{"compound": "CuTiGe", "space_group": "P4/nmm", "method": "r2SCAN meta-GGA", "theoretical band gap [eV]": 0.00}
{"compound": "Fe7Si3O10(OH)8", "space_group": "P1", "method": "r²SCAN+U+rVV10", "remark": "the magnetic order is undecided", "maximum local moment m_max [Bohr magnetons]": 4.01, "magnetisation μ0M [T]": 0.64, "lowest energy among non-FM spin configurations, referenced to FM [meV per magnetic atom]": -26}
{"compound": "Ag₂Y₇CaGeSi₆As₃", "space_group": "R3m", "system": "(202̄5) slab", "method": "r2SCAN meta-GGA", "surface energy γ [J/m2]": 0.94}
{"compound": "Sn₃Ru₈Ti₅", "space_group": "Pm3̄m", "method": "r²SCAN+rVV10", "mass per unit volume [g/cm^3]": 9.74, "cohesive energy [eV atom⁻¹]": 6.25}
{"compound": "W₂Ta₂KN₅", "space_group": "P6̄m2", "method": "r2SCAN meta-GGA", "net magnetization [μB per atom]": 0.00}
{"compound": "Ti₃Gd₄O₁₂", "space_group": "P2₁/c", "method": "r2SCAN meta-GGA", "ΔHf [eV atom⁻¹]": -3.54}
{"compound": "BiPb₂Te₄", "space_group": "R3̄m", "method": "r²SCAN+rVV10", "mean atomic volume [Å3/atom]": 34.6}
{"compound": "ordered Ba₀.₂₅Sr₀.₇₅O", "space_group": "Pm3̄m", "method": "HSE06 hybrid DFT", "theoretical band gap [eV]": 3.93}